CdGaPS (space group R3m, No. 160), (01-18) surface; r²SCAN+rVV10; γ_surf 0.78 J/m^2
PtSnTe (space group P2₁3, No. 198), (100) surface; DFT-r2SCAN; γ_surf 0.77 J/m^2
BiSc6Te5 (space group C2/m), (131) surface; r²SCAN+rVV10; γ_surf 0.58 J/m^2
TlSeS (space group C2, No. 5), (001) surface; r²SCAN+rVV10; γ_surf 0.27 J/m^2
Y5Ge3C (space group P63/mcm), (0001) surface; DFT-r2SCAN; γ_surf 1.07 J/m^2
BiAs₃Te₆ (space group R3m, No. 160), (10-14) surface; r²SCAN+rVV10; γ_surf 0.36 J/m^2
MgZnTeSe (space group R3m, No. 160), (11-20) surface; r²SCAN+rVV10; γ_surf 0.53 J/m^2
Ni₂Ge (space group P6₃/mmc, No. 194), (11-24) surface, nonmagnetic calculation; DFT-r2SCAN; γ_surf 1.62 J/m^2
BaSc2O2 (space group I4/mmm), (103) surface; r²SCAN+rVV10; γ_surf 0.78 J/m^2
Mg₂GeO₄ (space group Pnma, No. 62), (121) surface; r²SCAN+rVV10 (remark: perhaps lowered by a distortion); γ_surf 1.54 J/m^2
antiperovskite Sr₃SnO (space group Pm-3m, No. 221), (110) surface; DFT-r2SCAN; γ_surf 0.73 J/m^2
Cd₅Al₂Te₈ (space group I-4m2, No. 119), (310) surface; DFT-r2SCAN (remark: perhaps lowered by a distortion); γ_surf 0.37 J/m^2
Ga₂AlAsTe₃ (space group Cm, No. 8), (100) surface; DFT-r2SCAN (remark: may be polar); γ_surf 0.42 J/m^2
Ca2Pt3Al9 (space group Cmcm), (110) surface; DFT-r2SCAN; γ_surf 1.41 J/m^2
ScMn₄Al₈ (space group I4/mmm, No. 139), (100) surface; DFT-r2SCAN; γ_surf 1.59 J/m^2
Mg2WPt9 (space group P4/mmm), (112) surface; DFT-r2SCAN; γ_surf 1.95 J/m^2